Calculated properties

| compound | symmetry | method | remark | S<sub>F</sub>, summed over both spins [Å⁻²] | average carrier speed at the Fermi level [×10⁵ m/s] | density of states at the Fermi level [states/(eV atom)] |
|---|---|---|---|---|---|---|
| Cd3In | Pm-3m | PBEsol | not checked against measurements; the lattice has imaginary phonons at 295 K in one or more functionals | 36.6 | 15.4 | 0.333 |
| Ni<sub>2</sub>LaSi | R-3m | RPBE | not checked against measurements | 26.4 | 5.41 | 0.663 |
| LuGe2 | Cmcm | r2SCAN | not checked against measurements | 23.6 | 8.85 | 0.377 |
| B2 AgSc | - | RPBE | not checked against measurements | 28.5 | 4.98 | 0.787 |
| B2 CdAu | - | LAK | not checked against measurements; the lattice has imaginary phonons at 295 K in one or more functionals | 32.7 | 16.0 | 0.241 |
| Pt2CdZn | P4/mmm | HSE06 | not checked against measurements | 25.5 | 14.1 | 0.189 |
| 3C-Ag | - | RPBE | not checked against measurements | 34.3 | 14.2 | 0.285 |
| B2 ScRu | Pm-3m | r2SCAN + SOC | not checked against measurements | 46.2 | 7.54 | 0.750 |
| Ga<sub>2</sub>PtLi | Fm-3m | RPBE | not checked against measurements | 26.8 | 11.4 | 0.230 |
| ScNiAl<sub>2</sub> | Cmcm | TASK | not checked against measurements | 18.9 | 5.86 | 0.364 |
| CaF2-type NiSi<sub>2</sub> | - | RPBE | not checked against measurements | 24.3 | 8.14 | 0.299 |
| C15 Mo<sub>2</sub>Zr | Fd-3m | r2SCAN | not checked against measurements | 25.5 | 6.37 | 0.501 |
| PdLi | P-6m2 | HSE06 | not checked against measurements | 24.6 | 11.7 | 0.183 |
| ThCr2Si2-type Ir<sub>2</sub>YSi<sub>2</sub> | - | HSE06 | not checked against measurements | 17.0 | 8.34 | 0.232 |
| GaNiZr | P-62m | RPBE | not checked against measurements; the lattice has imaginary phonons at 295 K in one or more functionals | 11.9 | 3.64 | 0.338 |
| AuCu3-type In<sub>3</sub>Y | - | PBEsol | not checked against measurements | 27.6 | 9.25 | 0.507 |